## Hf4N3 (space group #160), In in dilute solid solution
DFT-PBEsol results
solution energy of In on the Hf site: 1.68 eV
Hf-site substitutional solution enthalpy of In at solute saturation: 2.15 eV
relaxation volume of In on the Hf site: 2.4 Å^3